Calculated properties

At the r²SCAN+SOC level, a neutral N vacancy in CHf<sub>6</sub>N<sub>2</sub> in P-31m (27-atom host supercell, chemical potentials taken from the elemental phases) shows a defect formation energy of 4.50 eV.
According to DFT (r2SCAN), a neutral P antisite on the As site (site 3 of 3) in As<sub>3</sub>Nb<sub>5</sub>P<sub>3</sub>Ta in Imm2 (48-atom host supercell, chemical potentials taken from the elemental phases) has a defect formation energy of -0.60 eV.
At the DFT (LDA) level, a neutral Ag vacancy in AgCuMgY in F-43m (32-atom host supercell, chemical potentials taken from the elemental phases) (remark: doubtful: it includes the strain energy of another functional's geometry) shows a defect formation energy of 1.14 eV.
According to DFT (r2SCAN), a neutral Ba vacancy in Au<sub>3</sub>Ba<sub>2</sub>GeSn<sub>4</sub> in P-4m2 (30-atom host supercell, chemical potentials taken from the elemental phases) has a defect formation energy of 3.64 eV.
According to DFT (r2SCAN), a neutral Ti vacancy in CrIr<sub>6</sub>Ti in P4/mmm (32-atom host supercell, chemical potentials taken from the elemental phases) has a defect formation energy of 5.24 eV.
According to DFT (r2SCAN), a neutral Ni vacancy (next to 4 Cr and 8 Ni) in CrMnNi<sub>6</sub> in P4/mmm (32-atom host supercell, chemical potentials taken from the elemental phases) has a defect formation energy of 2.06 eV.
At the DFT-PBEsol level, a neutral B interstitial in IrTi<sub>3</sub> in Fm-3m (Ir-rich environment, 32 atoms per supercell) shows a defect formation energy of 0.64 eV.
At the rev-vdW-DF2 level, a neutral Nb vacancy in Al<sub>2</sub>C<sub>4</sub>NbTi<sub>5</sub> in P3m1 (48-atom host supercell, chemical potentials taken from the elemental phases) (remark: doubtful: it includes the strain energy of another functional's geometry) shows a defect formation energy of 4.79 eV.
According to DFT (r2SCAN), a neutral La vacancy (next to 3 Bi and 3 Te) in Bi<sub>3</sub>La<sub>6</sub>SbTe<sub>2</sub> in C2/m (36-atom host supercell, chemical potentials taken from the elemental phases) has a defect formation energy of 2.80 eV.
According to WC, a neutral Ga vacancy in BiGaZn in F-43m (24-atom host supercell, chemical potentials taken from the elemental phases) (remark: doubtful) has a defect formation energy of 0.21 eV.
According to DFT (r2SCAN), a neutral P vacancy (next to 4 Nb and 2 Ta) in TaNbAsP in Pc (32-atom cell, from the pure elements) has a defect formation energy of 4.71 eV.
At the hybrid DFT (HSE06) level, a neutral Ru vacancy in NbRhRuSc in F-43m (32-atom host supercell, chemical potentials taken from the elemental phases) (remark: doubtful: it includes the strain energy of another functional's geometry) shows a defect formation energy of 1.78 eV.
According to DFT (r2SCAN), a neutral Pd antisite on the Ni site in Ge<sub>2</sub>Ni<sub>2</sub>PdW in P4mm (24-atom host supercell, chemical potentials taken from the elemental phases) has a defect formation energy of 0.35 eV.
According to PBEsol+D3(BJ), a neutral Na antisite on the Li site in Be<sub>2</sub>LiNaP<sub>2</sub> in P-3m1 (54-atom host supercell, chemical potentials taken from the elemental phases) (remark: doubtful: it includes the strain energy of another functional's geometry) has a defect formation energy of 0.37 eV.
At the DFT-PBEsol level, a neutral Sb-on-Br antisite (site 2 of 3) in Sr4SbBr5 in C2/m (30-atom cell, from the pure elements) shows a defect formation energy of 3.77 eV.
According to hybrid DFT (HSE06), a neutral Ga vacancy (8-fold site) in AgGa<sub>6</sub> in P4/mmm (Ga-rich environment, 28 atoms per supercell) (remark: doubtful: it includes the strain energy of another functional's geometry) has a defect formation energy of 0.27 eV.
According to DFT-PBEsol, a neutral In vacancy (site 3 of 3) in AsGa<sub>4</sub>In<sub>3</sub>Sb<sub>6</sub> in P1 (28-atom host supercell, chemical potentials taken from the elemental phases) has a defect formation energy of 1.83 eV.
At the DFT-PBEsol level, a neutral Sn vacancy in Ag<sub>5</sub>InSn in P4/mmm (28-atom host supercell, chemical potentials taken from the elemental phases) (remark: doubtful) shows a defect formation energy of 1.34 eV.
At the hybrid DFT (HSE06) level, a neutral Mg vacancy (site 1 of 2) in HfMg<sub>3</sub>N<sub>6</sub>Ti<sub>2</sub> in C2/m (48-atom host supercell, chemical potentials taken from the elemental phases) (remark: doubtful: it includes the strain energy of another functional's geometry) shows a defect formation energy of 6.47 eV.
According to hybrid DFT (HSE06), a neutral Se vacancy in K2Li2SeTe in P4mm (48-atom cell, from the pure elements) has a defect formation energy of 4.70 eV.
According to SCAN+rVV10, neutral interstitial Mg in Ag<sub>5</sub>CuMg<sub>2</sub> in Pbam (32-atom host supercell, chemical potentials taken from the elemental phases) (remark: doubtful: it includes the strain energy of another functional's geometry) has a defect formation energy of 1.12 eV.
At the DFT-PBEsol level, neutral interstitial Zn in strontium zinc oxide in P3<sub>1</sub>21 (36-atom host supercell, chemical potentials taken from the elemental phases) shows a defect formation energy of 2.39 eV.
According to OFR2, a neutral In antisite on the Sb site (site 4 of 4) in AlAs<sub>2</sub>In<sub>5</sub>Sb<sub>4</sub> in Pmm2 (24-atom host supercell, chemical potentials taken from the elemental phases) (remark: doubtful: it includes the strain energy of another functional's geometry) has a defect formation energy of -0.02 eV.
According to hybrid DFT (HSE06), a neutral Cu vacancy in Cu<sub>2</sub>Pd in I4/mmm (Pd-rich environment, 27 atoms per supercell) (remark: doubtful: it includes the strain energy of another functional's geometry) has a defect formation energy of 0.78 eV.